Crystal	Symmetry	Case	Theory	Remark	Result
wurtzite AlN with Zn on 8.33% of the cation sites and Zr on 8.33% of the cation sites	-	(0001) film at -1% biaxial strain, one quasi-random Al40Zn4Zr4N48 cell, lowest unconstrained path found for polarization reversal in 48 formula units	HSE06 on r²SCAN+rVV10 geometries	-	calculated energy band gap (at the transition state) 3.51 eV
monoclinic ZrO2	P21/c, monoclinic	complex of substitutional scandium on the zirconium site and substitutional titanium on the zirconium site, charge 0, spin 1/2, about C1 symmetry, nucleus: Ti with 7 O at 1.81 to 2.44 Å, part of the defect, 4.21 Å from the atom with the most spin	HSE06	a lower, rearranged state exists	net unpaired spin inside the atomic Voronoi polyhedron -0.001 electrons; integrated d spin density inside the atomic PAW sphere -0.001 electrons
2H-MoS2	P63/mmc	N on S's site, net spin 1 μB at charge 0 and 0 μB at charge -1	HISS	from an extrapolated curve; such barriers missed their lab check, and real ones can be far lower	classical electron capture barrier at charge 0 from the configuration coordinate diagram 2.05 eV; hole capture barrier E_b (classical, CCD, initial charge state q = -1) 0.39 eV
Ru(C6H6)(tmm) adsorbed on Ru(0001) precovered with 7.5 NH per nm²	-	1.59 nm² cell, tmm: trimethylenemethane	rev-vdW-DF2	the layer has a lower arrangement that the search missed	net atoms-in-molecules (AIM) charge of the adsorbate -0.33 e; adsorption-induced work function change 0.15 eV; harmonic ν_max of the adsorbate 3130 1/cm
InGaZnO4 (amorphous, quench rate = 270 K/ps)	-	Ga atom (neighbours O at 1.83, 1.84, 1.84 and 1.88 Å; nearest metal Ga at 2.77 Å; 2.72 Å from the defect) at an O vacancy holding one H (charge 0; as H on metal; the missing O was bonded to 2 In and 2 Zn; nearest metals Zn at 1.7 Å, Zn at 1.8 Å, Ga at 2.7 Å, In at 2.7 Å and Ga at 3.3 Å)	r²SCAN	a learned potential made the glass; it may ionize in a larger cell; this form is never the stable one in HSE06	local s spin magnetization inside the PAW sphere 0.005 electrons; spin-up minus spin-down p occupancy of the atom's PAW sphere 0.005 electrons; d contribution to the atomic spin moment inside the PAW sphere 0.001 electrons
atomic N adsorbed on Mo(110) precovered with 2.9 (CH3)3CN per nm²	-	1.75 nm² cell	optB88-vdW//rev-vdW-DF2	the same calculation in rev-vdW-DF2 missed its lab check on clean surfaces; the clean surface's cell may differ in width	adsorption energy penalty vs. the clean surface (positive = weaker binding) -0.09 eV
bare Ir(111) slab	-	surface Ir atom (bonded to 9 Ir, and to Al of the adsorbate; level with the adsorbate-free surface's top heavy atom) beside intact adsorbed Al(NMe2)3, adsorbed at a surface density of 0.98 × 10¹⁴ per cm²	PBEsol ΔSCF on r²SCAN+rVV10 geometries	its lab check passed, but had no case like this	BE(Ir 4f7/2) relative to the Fermi edge with single-line experimental calibration 60.30 eV; E_B(Ir 4f7/2) − E_B(substrate Ir 4f7/2) -0.51 eV
amorphous SiO2 on amorphous InGaZnO4 (model 2)	-	O vacancy with added H (charge +3; 0.3 Å into the amorphous InGaZnO4 from the interface; nearest its centre are H at 0.0 Å, O at 1.0 Å and Zn at 2.5 Å) in a stack	PBEsol on HSE06 geometries	atoms' shifts narrowly missed their lab check; one small model of the interface; includes a wider rearrangement of the stack; atoms move off their sites; the passivant doesn't stay bonded at the defect	defect-induced initial-state ΔE_B(O 1s) for one atom at a distance of 1.0 Å from the defect center 2.43 eV; initial-state Zn 2p core-electron binding energy shift (ΔCEBE) induced by the defect on one atom lying 2.5 Å from its centre, the lower in value of 2 classes at that radius 1.06 eV; initial-state Zn 2p core-level shift (CLS) in binding energy due to the defect for a single atom at 2.5 Å from its centre (higher in value of 2 inequivalent sites there) 1.26 eV; defect-induced initial-state ΔE_B(O 1s) for one atom at a distance of 2.6 Å from the defect center -0.03 eV; initial-state O 1s core-electron binding energy shift (ΔCEBE) induced by the defect on one atom lying 2.8 Å from its centre, the lower in value of 2 classes at that radius 1.13 eV; initial-state O 1s core-level shift (CLS) in binding energy due to the defect for a single atom at 2.8 Å from its centre (higher in value of 2 inequivalent sites there) 1.26 eV